Within r2SCAN, triclinic Sc3MoN5 [P-1] is found to have a mean atomic volume of 12 Å^3/atom.
Within r2SCAN, cubic HfZr2N4 [Fd-3m] is found to have a net magnetization of 0.0 μB/atom.
triclinic SiAs2Se7 [P1] was studied in r²SCAN+rVV10, where its ΔEf equals -0.2 eV/atom.
cryolite-type Na3CuF6 was studied in r2SCAN, where its crystallographic density Dx equals 3.43 g/cm^3, its formation energy with respect to competing phases equals -60 meV atom⁻¹ and its cohesive energy per atom equals 3.77 eV/atom.